First-principles data

Calculations on SrCa2Si6 [C2/m] with DFT-r2SCAN yield a mean interband ε2 from 800 to 2500 nm of 3.5.
Calculations on Zr3Ni2Ge4 [C2/m] with DFT-r2SCAN yield a mean interband ε2 from 800 to 2500 nm of 33.
Calculations on Li8PbSn2 [R-3m] with DFT-r2SCAN yield a mean interband ε2 from 800 to 2500 nm of 16.
Calculations on YbRhB4 [Pbam] with DFT-r2SCAN yield a mean interband ε2 from 800 to 2500 nm of 29.
Calculations on NbMn2Pt [P4/mmm] with DFT-r2SCAN yield a mean interband ε2 from 800 to 2500 nm of 29.
Calculations on V2WIr5 [Pbam] with DFT-r2SCAN yield a mean interband ε2 from 800 to 2500 nm of 78.
With DFT-r2SCAN, we obtain for LaNi4Al8 [I4/mmm] a mean interband ε2 from 800 to 2500 nm of 37.
Calculations on Mg7Sn5 [C2/m] with DFT-r2SCAN yield a mean interband ε2 from 800 to 2500 nm of 14.
Calculations on TiCoPdSn [I-4m2] with DFT-r2SCAN yield a mean interband ε2 from 800 to 2500 nm of 29.
With DFT-r2SCAN, we obtain for La2Pd6Al [R-3m] a mean interband ε2 from 800 to 2500 nm of 18.
With DFT-r2SCAN, we obtain for YZrAs2 [P4/mmm] a mean interband ε2 from 800 to 2500 nm of 7.2.
Calculations on Zr2Ni4GaSb [P-3m1] with DFT-r2SCAN yield a mean interband ε2 from 800 to 2500 nm of 22.
Calculations on CrB-type ScSi [Cmcm] with DFT-r2SCAN yield a mean interband ε2 from 800 to 2500 nm of 19.
Calculations on Ti4CoNi [P4/mmm] with DFT-r2SCAN yield a mean interband ε2 from 800 to 2500 nm of 40.
Calculations on Y3Au2Ga9 [Immm] with DFT-r2SCAN yield a mean interband ε2 from 800 to 2500 nm of 39.
Calculations on TaNb4B6 [Cmmm] with DFT-r2SCAN yield a mean interband ε2 from 800 to 2500 nm of 37.
With DFT-r2SCAN, we obtain for NpNiSi3 [I4mm] a mean interband ε2 from 800 to 2500 nm of 34.
Calculations on Zr6CO [P-31c] with DFT-r2SCAN yield a mean interband ε2 from 800 to 2500 nm of 35.
Calculations on Y2Rh2Ag [P4/mbm] with DFT-r2SCAN yield a mean interband ε2 from 800 to 2500 nm of 28.
Calculations on Pd4Cu4Au [I4/mmm] with DFT-r2SCAN yield a mean interband ε2 from 800 to 2500 nm of 27.
With DFT-r2SCAN, we obtain for ThOs2B2 [Fddd] a mean interband ε2 from 800 to 2500 nm of 19.
With r2SCAN+rVV10, we obtain for MnNbS4 [C2/m] a mean interband ε2 from 800 to 2500 nm of 9.8.
Calculations on PuTc2Ge2C [P4/mmm] with DFT-r2SCAN yield a mean interband ε2 from 800 to 2500 nm of 34.
With DFT-r2SCAN, we obtain for Ag3Au2Ge [Imma] a mean interband ε2 from 800 to 2500 nm of 37.